Computed values

Crystal & Symmetry & System & Functional & Work function φ [eV] \\
\hline
LaRhGe2 & Cmcm & (001) surface & r2SCAN & 3.9 \\